Simulation summary

LC-ωPBE-D3(BJ)/SMD//B3LYP-D4 predicts that aqueous Si–N bond cleavage in Si(NH2)(OH)2-NH2 (Si3N4 cluster model) by H2O with the assistance of H3PO4 (associative attack at 1 molar etchant, with 3 more water molecules included explicitly) (remark: this method missed its lab check; the change with temperature is unreliable; ωB97M-V's Si-N barriers are far below those from measured etch rates) has a log10 of the Eyring rate per bond in s⁻¹ (80 °C, 1 mol/L of etchant) of 7.6 and a log10 of the Eyring rate per bond in s⁻¹ (160 °C, 1 mol/L of etchant) of 8.7.